Compound, Symmetry, Functional, Remark, Epl of the lowest plasmon mode (best-conducting or average polarization) [eV]
Nb₂B₃, Cmcm, "r²SCAN, for the best-conducting or the mean polarisation", above a zero of ε1 at 2.97 eV that is too damped to count, 23.54
TaNb4Sb4, I4/m, "r²SCAN+rVV10, for the best-conducting or the mean polarisation", above a zero of ε1 at 0.40 eV that is too damped to count, 18.88